* O interstitial near the HfO2–Si(001) interface, 7.1 Å into the amorphous HfO2 from interface 2, the lower (001) face of Si against HfO2, bonded to 2 Hf + 1 O at charge 0, bonded to 3 Hf at charge -2: TASK (remark: one site in one model; one charge is only metastable; includes a wider rearrangement of the stack; not converged with the cell's size; its depth differs with its charge; the same calculation in HSE06 missed its lab check) E(0/-2) − EV, with EV of Si -1.87 eV
* conversion of adsorbed CH3CH2I to adsorbed CH2CH2I plus adsorbed hydrogen on Ru(0001) covered beforehand by 2.9 TMM per nm², 1.02 nm² cell, tmm: trimethylenemethane: RPBE//rev-vdW-DF2 (remark: not checked against measurements; an adsorbed state may be short-lived) reaction energy relative to isolated adsorbed species, without coadsorbate interactions 1.83 eV